DFT results

formula; symmetry; system; theory; cell volume per atom [Å^3/atom]
monoclinic BiSb3Se2Te4; Cm; uniaxial strain ∥ [010]: +1.5%; PET-MAD-S 1.6+D3(BJ) (machine-learned potential); 32
orthorhombic CrFeAl12; Amm2; -; PBE; 15
orthorhombic Ga2AlN3; Immm; -; LDA; 9
tetragonal Rb5Cl4I; P4/mmm; at a pressure of 1.5 GPa; PBE; 36
monoclinic CdHgS2; Cm; uniaxial strain ∥ [100]: -0.5%; PET-MAD-S 1.6 (machine-learned potential); 26
monoclinic Ge3SiO8; P2/m; (100)-plane biaxial strain: +2%; r²SCAN; 9
tetragonal In3P2As; I-4m2; (100)-plane biaxial strain: -0.8%; PBEsol; 26
orthorhombic CSi9; Imm2; -; PET-OMat-S (machine-learned potential); 18
orthorhombic Sr4VTaO8; Cmmm; -; PBE+U; 15
trigonal LaBiAl2O6; P-3m1; -; PBE; 14
TiNi2Al; Fm-3m; -; LDA; 12
tetragonal LiInO2; P4/nmm; -; PBE+D3(BJ); 12